Calculated properties

- TaNb$_5$As$_6$ in P$\bar{6}$m2, neutral As monovacancy (site 3 of 3), 36-atom cell, μ$_i$ = μ$_i$(pure element): r²SCAN formation enthalpy 4.2 eV
- ordered ZnS$_{0.5}$Te$_{0.5}$ in P3m1, neutral S monovacancy, 36-atom cell, μ$_i$ = μ$_i$(pure element): PET-OMat-S (machine-learned potential) formation enthalpy 3.2 eV
- TaC in I4/mmm, neutral O interstitial, under -1.6% of biaxial strain in the (001) plane, 32-atom cell, C-rich: MACE-MPA-0 (machine-learned potential) formation enthalpy 2.9 eV
- LiAlH$_4$ in Cmm2, neutral H monovacancy (site 1 of 2), +0.75% biaxial (110) strain, 48-atom supercell, elemental reference states: GGA-PBEsol formation enthalpy 0.8 eV
- beta-Si$_3$N$_4$ in P6$_3$/m, neutral N self-interstitial, 28-atom host supercell, N-rich regime: GGA-PBE (remark: doubtful) formation enthalpy 5.1 eV
- AgCu$_3$Ni$_2$Sn$_2$ in Pm, neutral Sn monovacancy (site 2 of 2), 32-atom cell, μ$_i$ = μ$_i$(pure element): GGA-PBEsol (remark: doubtful) formation enthalpy 1.1 eV
- Hf3CN2 in I4/mmm, neutral N-on-C antisite, 30-atom cell, from the pure elements: r2SCAN+D3(BJ) formation enthalpy -1.4 eV
- ordered GaTe$_{0.5}$Se$_{0.5}$ in P6$_3$mc, neutral Te antisite on the Se site, 72-atom cell, μ$_i$ = μ$_i$(pure element): r2SCAN+D3(BJ)-ATM (remark: doubtful: it includes the strain energy of another functional's geometry) formation enthalpy 0.4 eV